{"compound": "Ra2ScSbO6", "space_group": "Fm-3m", "method": "hybrid DFT (HSE06)", "cell length a [angstrom]": 8.308, "crystallographic density Dx [g/cm3]": 8.278, "mean nearest-neighbour (NN) spacing [angstrom]": 2.209, "mean bond length at the Ra site for 12-fold coordination [angstrom]": 2.938}
{"compound": "Y4HfN5", "space_group": "I4/m", "system": "sulfur substitutional on nitrogen (next to 2 Hf and 4 Y), 1 in 15", "method": "DFT (r2SCAN)", "cell length a [angstrom]": 7.681, "lattice constant c [angstrom]": 4.854, "mean dopant–neighbour distance over the 6 closest atoms [angstrom]": 2.595, "ΔV_atom/V_atom [%]": 3.115}
{"compound": "1T-silicon ditelluride", "space_group": "P-3m1", "method": "r2SCAN+D3(BJ)", "cell length a [angstrom]": 3.779, "lattice constant c [angstrom]": 6.744}
{"compound": "V2Co2Zn", "space_group": "P4/mbm", "method": "DFT (PBEsol)", "cell length a [angstrom]": 6.725, "lattice constant c [angstrom]": 2.650, "crystallographic density Dx [g/cm3]": 7.903, "mean nearest-neighbour (NN) spacing [angstrom]": 2.405, "separation of the closest pair of atoms [angstrom]": 2.346}
{"compound": "NaAlPb2O6", "space_group": "R3", "method": "DFT (r2SCAN)", "cell length a [angstrom]": 5.405, "lattice constant c [angstrom]": 14.47}
{"compound": "ScRh3B2", "space_group": "P6/mmm", "method": "DFT (r2SCAN)", "cell length a [angstrom]": 5.349, "lattice constant c [angstrom]": 3.047}
{"compound": "Mg2SiO4 (magnesium orthosilicate)", "space_group": "P-3m1", "system": "indium substitutional on silicon, 12.5% In", "method": "DFT (r2SCAN)", "cell length a [angstrom]": 5.946, "lattice constant c [angstrom]": 4.853, "mean dopant–neighbour distance over the 4 closest atoms [angstrom]": 2.029, "ΔV_atom/V_atom [%]": 1.937}
{"compound": "TiSbTe", "space_group": "Immm", "method": "DFT (r2SCAN)", "cell length a [angstrom]": 3.767, "unit-cell edge length b [angstrom]": 5.688, "lattice constant c [angstrom]": 13.06, "crystallographic density Dx [g/cm3]": 7.054, "mean nearest-neighbour (NN) spacing [angstrom]": 2.823, "separation of the closest pair of atoms [angstrom]": 2.811}